Computed values

DFT-LDA predicts that Hg2ClI [I4mm] has a frequency of the lowest Γ-point optical mode (negative values denote imaginary frequencies) of 24.68 cm-1.
PET-OMat-S (machine-learned potential) gives hexagonal actinium nitride [P6_3mc, #186] (+1.5% biaxial strain in the (0001) plane, other dimensions held) a frequency of the lowest Γ-point optical mode (negative values denote imaginary frequencies) of 63.77 cm-1.
PET-MAD-S 1.6 (machine-learned potential) gives AlB2-type zirconium diboride a frequency of the lowest Γ-point optical mode (negative values denote imaginary frequencies) of 422.1 cm-1.
SevenNet-0 (machine-learned potential) predicts that tetragonal Cd3BN3 [P4/mmm, #123] has a frequency of the lowest Γ-point optical mode (negative values denote imaginary frequencies) of 50.52 cm-1.
SevenNet-0 (machine-learned potential) predicts that orthorhombic zirconium germanate [Cmmm, #65] has a frequency of the lowest Γ-point optical mode (negative values denote imaginary frequencies) of 134.9 cm-1.
EAM (force field) predicts that FePtNi6 [P4/mmm] has a frequency of the lowest Γ-point optical mode (negative values denote imaginary frequencies) of 117.2 cm-1.
optB88-vdW predicts that rhombohedral ScBiSe2Te [R3m, #160] has a frequency of the lowest Γ-point optical mode (negative values denote imaginary frequencies) of 44.52 cm-1.
PET-OMat-S (machine-learned potential) predicts that rhombohedral Fe2CoPd [R-3m, #166] has a frequency of the lowest Γ-point optical mode (negative values denote imaginary frequencies) of 66.86 cm-1.